crystal & symmetry & functional & result \\
\hline
Cr2VMoO6 & R3 & r2SCAN & Curie-Weiss temperature θCW -419 K \\
BaPuBr4 & C2/c & r2SCAN+rVV10 & magnetic moment per atom 1.00 μB/atom \\